{"formula": "trisilylamine adsorbed on bare W(110)", "case": "adsorbed as the whole molecule, 0.88 per square nanometre", "xc": "r²SCAN+rVV10", "remark": "partly dissociated, with a bond stretched by over 18%; at best metastable, as a reacted form is lower in r2SCAN+rVV10", "net Bader charge of the adsorbate [e]": -1.58, "adsorbate-induced work-function shift, Δφ [eV]": -0.36}